r2SCAN + SOC run on monoclinic BaCaSe4Sr2 (P2/m) finished: energy separation between the VBM and the split-off band = 0.40 eV, spin splitting of the valence band = 0.00 meV, spin-splitting parameter α of the valence band = 0.00 eV Å, conduction-band spin splitting = 0.00 meV, spin-splitting strength α in the conduction band = 0.00 eV Å
r2SCAN run on orthorhombic AsCaO5Sb (P212121) finished: energy above the convex hull = 102 meV atom⁻¹, cohesive energy per atom = 4.63 eV per atom, density = 4.41 g/cc, formation energy with SOC = -1.912 eV per atom
r2SCAN run on triclinic GeH2K (P1) finished: energy above the convex hull = 13 meV atom⁻¹, cohesive energy per atom = 2.54 eV per atom, density = 2.40 g/cc
r2SCAN run on trigonal Hf3P2Sb2Ti (P3m1) finished: ⟨V_Bader⟩(Hf) = 14.3 Å³, ⟨V_Bader⟩(Ti) = 10.7 Å³, ⟨V_Bader⟩(Sb) = 30.0 Å³, ⟨V_Bader⟩(P) = 22.9 Å³
r2SCAN run on tetragonal AuIn3Sc4 (P4/mmm) finished: ωp = 3.78 eV, √⟨v_F²⟩ = 4.44 ×10⁵ m/s, product of electrical resistivity ρ and carrier mean free path λ = 17.2 ×10⁻¹⁶ Ω m², plasma frequency along the direction where it is lowest = 3.57 eV, largest intraband plasma frequency = 4.18 eV, resistivity–mean free path product along the best axis = 14.2 ×10⁻¹⁶ Ω m²
r2SCAN run on triclinic AcNaO8S2 (P-1) finished: Ac 6d orbital occupancy per atom = 1.0, band center ε_6d − E_VBM of occupied Ac states = -3.92 eV, Ac 5f orbital occupancy per atom = 0.4, band center ε_5f − E_VBM of occupied Ac states = -3.13 eV, S 3p orbital occupancy per atom = 1.2, band center ε_3p − E_VBM of occupied S states = -5.98 eV
r2SCAN+U+rVV10 run on Cs3RbMn2Br8 (P-3m1) finished: electron density-of-states effective mass = 0.45 m₀, electron effective density of states (Nc) at room temperature = 7.7e+18 cm^-3, E(next same-spin CB) − E(lowest CB) = 0.48 eV, mh* = 6.2 m₀, m*_DOS,h = 9.6 m₀, effective density of states in the valence band at room temperature = 7.5e+20 cm^-3
r2SCAN run on rhombohedral GaLaRh2 (R-3m) finished: interband part of Im ε(ω) at a photon energy of 0.5 eV = 36, interband part of Im ε(ω) at a photon energy of 0.75 eV = 45, interband part of Im ε(ω) at a photon energy of 1 eV = 36, interband part of Im ε(ω) at a photon energy of 1.25 eV = 33, interband part of Im ε(ω) at a photon energy of 1.5 eV = 29, interband part of Im ε(ω) at a photon energy of 2 eV = 23
r2SCAN run on SrAuIn4 (Pmma) finished: principal component of the electric field gradient at the strontium site = 2.74 ×10²¹ V/m², quadrupole asymmetry parameter for strontium = 0.86, magnitude of the Sr quadrupole coupling constant = 20.2 MHz, highest NQR transition frequency for Sr = 3.16 MHz
r2SCAN run on Y2Pd3Au3 (R32) finished: interband ε2 averaged over 800–2500 nm = 20
r2SCAN run on monoclinic C4Sc2Zr3 (C2/m) finished: N_3d(EF) of Sc in states/(eV·Sc atom) = 0.36, N_4d(EF) of Zr in states/(eV·Zr atom) = 0.31, N_2p(EF) of C in states/(eV·C atom) = 0.097
r2SCAN run on Sc6FeCo5 (Immm) finished: Sc 3d orbital occupancy per atom = 2.0, mean energy of the filled scandium 3d states measured from the Fermi level = -1.77 eV, Fe 3d orbital occupancy per atom = 6.8, mean energy of the filled iron 3d states measured from the Fermi level = -1.97 eV, Co 3d orbital occupancy per atom = 7.9, mean energy of the filled cobalt 3d states measured from the Fermi level = -1.79 eV
r2SCAN run on Ca2Pd3P (R-3m) finished: elastic stiffness constant C11 = 167 GPa, elastic stiffness constant C12 = 71.9 GPa, elastic stiffness constant C13 = 68.3 GPa, elastic stiffness constant C33 = 164 GPa, elastic stiffness constant C44 = 19.4 GPa, elastic stiffness constant C14 = -0.9 GPa
r2SCAN run on HfPtGa6 (R-3m) finished: ωp = 4.69 eV, √⟨v_F²⟩ = 7.27 ×10⁵ m/s, product of electrical resistivity ρ and carrier mean free path λ = 17.3 ×10⁻¹⁶ Ω m², plasma frequency along the direction where it is lowest = 4.13 eV, largest intraband plasma frequency = 4.94 eV, resistivity–mean free path product along the best axis = 15.2 ×10⁻¹⁶ Ω m²
r2SCAN+rVV10 run on triclinic C10H7F2N3O (P-1) finished: first-order pressure coefficient of the electronic gap = -186 meV/GPa, calculated slope of Eg versus the natural logarithm of volume = 2.48 eV, calculated slope of the minimum direct gap vs. ln(V/V0) = 2.71 eV, bulk modulus under hydrostatic loading = 13.4 GPa
r2SCAN+rVV10 run on SrPdSb (I41md) finished: real relative permittivity (n² − k²) at 633 nm = -2.0, optical dielectric constant (imaginary part, 633 nm) = 14
r2SCAN+rVV10 run on monoclinic Br5K3Tl2 (C2/m) finished: electron density-of-states effective mass = 1.3 m₀, electron effective density of states (Nc) at room temperature = 3.8e+19 cm^-3, energy offset of the second conduction band from the first = 0.33 eV, mh* = 3.7 m₀, m*_DOS,h = 3.6 m₀, effective density of states in the valence band at room temperature = 1.7e+20 cm^-3
r2SCAN run on orthorhombic Na2NpO4 (Pbam) finished: me*[001] = 2.0 m₀
r2SCAN+rVV10 shifted to the HSE06 gap run on monoclinic Br6GaK3Na2 (C2/m) finished: direct-transition absorption onset at α = 1 × 10⁴ cm⁻¹ = 4.28 eV, calculated onset energy in excess of the band gap Eg = 0.03 eV, direct-transition absorption onset at α = 10 × 10⁴ cm⁻¹ = 4.88 eV, coefficient of direct absorption for 589 nm light = 0.00 per μm, ideal solar cell efficiency for a 0.5 μm thick absorber with direct absorption only = 0.0 %
r2SCAN run on orthorhombic InMg6Pd5 (Immm) finished: V/N = 17 A^3/atom
r2SCAN run on tetragonal Mn2Na2O3 (P43212) finished: site-averaged Mn spin moment (incl. induced contributions) = 4.83 Bohr magnetons
r2SCAN+rVV10 run on rhombohedral CuRb3Te2 (R-3c) finished: calculated minimum direct band gap with spin-orbit coupling = 2.08 eV
r2SCAN+rVV10 run on monoclinic Cl6In2NaTl3 (C2/m) finished: calculated bandgap energy = 1.9 eV
r2SCAN+rVV10 shifted to the HSE06 gap run on CsSb2 (C2/m) finished: calculated onset energy in excess of the band gap Eg = 0.39 eV, direct-transition absorption onset at α = 10 × 10⁴ cm⁻¹ = 0.87 eV, coefficient of direct absorption for 589 nm light = 35 per μm, ideal solar cell efficiency for a 0.5 μm thick absorber with direct absorption only = 5.2 %
HSE06 run on monoclinic Cl6LiTl2V (C2/m) finished: maximum absolute site-projected moment within V spheres = 1.74 Bohr magnetons
r2SCAN+U run on rhombohedral ClF4Pu2 (R-3m) finished: bulk resistivity times mean free path along the axis where the product is largest = 431 ×10⁻¹⁶ Ω m², current spin polarization = 100 %
r2SCAN run on cubic Ba2EuO6Re (Fm-3m) finished: interband part of Im ε(ω) at a photon energy of 0.5 eV = 26, interband part of Im ε(ω) at a photon energy of 0.75 eV = 15, interband part of Im ε(ω) at a photon energy of 1 eV = 0.22, interband part of Im ε(ω) at a photon energy of 1.25 eV = 0.01, interband part of Im ε(ω) at a photon energy of 1.5 eV = 0.00, interband part of Im ε(ω) at a photon energy of 2 eV = 0.00
r2SCAN run on orthorhombic CaLaSn2 (Amm2) finished: compression modulus = 51 GPa
r2SCAN+rVV10 run on triclinic C30H28N2O14Zn3 (P-1) finished: N 2p orbital occupancy per atom = 3.0, band center ε_2p − E_VBM of occupied N states = -6.38 eV, H 1s orbital occupancy per atom = 0.6, band center ε_1s − E_VBM of occupied H states = -6.00 eV, Zn 3d orbital occupancy per atom = 10, band center ε_3d − E_VBM of occupied Zn states = -4.60 eV
r2SCAN+U run on cubic quadruple perovskite Mn7O12Pb finished: N_6s(EF) of Pb in states/(eV·Pb atom) = 0.005, N_6p(EF) of Pb in states/(eV·Pb atom) = 0.002, N_3d(EF) of Mn in states/(eV·Mn atom) = 0.18, N_2p(EF) of O in states/(eV·O atom) = 0.087
r2SCAN+rVV10 run on CsRbSrI4 (I4mm) finished: ab-plane effective electron mass = 0.38 m₀, me*[001] = 0.57 m₀
HSE06 run on orthorhombic F6FrMo (Immm) finished: calculated smallest direct band-gap energy Eg,dir = 2.26 eV